Computed values

an amorphous Si3N4 model with F and NH, rearranged, after 5.2 HF per square nanometre have adsorbed (1.16 nm² supercell) was studied in RPBE//r²SCAN+rVV10 (remark: a rebuilt layer, which a real surface needn't reach; one patch of a glass that a learned potential made), where its shift of the vacuum level from the unmodified surface (against the potential deep in the slab) equals -1.31 eV. AlN(10-10), with one NH2 on each top Al and one H on each top N, after replacing 4.3 NH2 per nm² by Br (0.93 nm² cell) was studied in r²SCAN+rVV10, where its shift of the vacuum level from the unmodified surface (against the potential deep in the slab) equals 0.81 eV. Within RPBE//r²SCAN+rVV10, 4H-SiC(000-1) with one H on each top C atom, after adsorbing 6.1 HF per nm² (0.98 nm² supercell) (remark: a rebuilt layer, which a real surface needn't reach; on the hexagonally stacked one of this polytype's two terraces; r2SCAN+rVV10 missed its lab check on level shifts) is found to have a shift of the vacuum level from the unmodified surface (against the potential deep in the slab) of 1.43 eV. reconstructed NH2-bearing α-cristobalite SiO2(101) with F in place of 2.5 NH2 per nm² (1.63 nm² supercell) was studied in r²SCAN+rVV10 (remark: the surface is metastable, as it has a lower form), where its shift of the vacuum level from the unmodified surface (against the potential deep in the slab) equals 1.25 eV. Within HSE06//r²SCAN+rVV10, I adsorbed on clean Ge(100)-p(2×2) with tilted dimers, 7.8 atoms/nm² (1.28 nm² supercell) (remark: a rebuilt layer, which a real surface needn't reach; r2SCAN+rVV10 missed its lab check on level shifts) is found to have a shift of the vacuum level from the unmodified surface (against the potential deep in the slab) of 1.02 eV. the hydroxylated monoclinic ZrO2(001) surface bearing 7.5 bridging OH/nm², after 1.9 OH/nm² were substituted by Cl (1.07 nm² supercell) was studied in HSE06//r²SCAN+rVV10, where its shift of the vacuum level from the unmodified surface (against the potential deep in the slab) equals 0.65 eV. a rearranged form of amorphous Al2O3 with F, after adsorbing 7.2 HF per nm² (1.11 nm² cell) was studied in rev-vdW-DF2//r²SCAN+rVV10 (remark: a rebuilt layer, which a real surface needn't reach; one patch of a glass that a learned potential made), where its shift of the vacuum level from the unmodified surface (against the potential deep in the slab) equals -0.74 eV.